{"compound": "Cu substituting for Al at the Σ5 (210)[001] symmetric tilt grain boundary in L1_2-Al3Sc", "system": "one Al atom replaced by solute per 1.12 nm² of GB, 1.3 Å from the boundary plane", "method": "r2SCAN meta-GGA", "remark": "not checked against measurements", "segregation energy from a substitutional site in bulk Al3Sc (negative if bound) [eV]": -0.54}